DFT results

1. SiOCH, modeled as methylated amorphous SiO2 with 2.8 Si-CH3 and 1.4 OH per nm², reaction Ru(C6H6)(chd) → Ru(C6H6)* + chd (with further changes of bonds; Ru(C6H6)(chd) = (benzene)(1,3-cyclohexadiene)ruthenium), surface cell area 1.45 nm²: ωB97M-V//r²SCAN+rVV10 (remark: r2SCAN+rVV10 missed its lab check on barriers; a lower path may exist; one patch of a glass that a learned potential made; other bonds change too; the slab may have a lower form) Ea from the adsorbed state 2.33 eV, apparent activation energy relative to the separated reactants 1.42 eV
2. otherwise clean Si(001)-2×1, reaction BH2* → BH* + H* (decomposition of an adsorbed fragment; the group's H moves to a surface Si atom that is three or more bonds from its site, and its B atom bonds to a surface Si atom that is two bonds from its site) at the two atoms of one dimer (Si-BH2 and Si-H), 2.36 nm² cell: r²SCAN+rVV10 (remark: this method missed its lab check on barriers; a bare dimer is flat rather than buckled in some state; a spin crossing wasn't calculated; a structure isn't fully relaxed; its electronic state is in doubt; the surface rearranged as it relaxed) barrier height 1.74 eV, barrier for the reverse reaction 2.34 eV